In on Ga's site next to interstitial Be in wurtzite GaN in P63mc (charge +2, atom: N with 1 Be at 1.63 Å, 3 Ga at 2.02 to 2.03 Å and 1 In at 2.21 Å, 1.6 Å from the defect) was studied in HSE06 ΔSCF on r²SCAN geometries (remark: such values missed their lab check), where its core-level N 1s binding-energy shift (relative to the perfect crystal) equals 1.32 eV.
An N atom (bonded to 2 H and C, and to Hf of the surface; donating an H bond to O) of intact adsorbed aniline on hydroxylated monoclinic HfO2(001), with 7.6 bridging OH per nm² (coverage 0.95 per nm²) was studied in HSE06 ΔSCF on r²SCAN+rVV10 geometries (remark: not checked against measurements), where its core-level N 1s binding-energy shift (relative to N bonded to 2 H and C in gaseous aniline) equals -0.25 eV.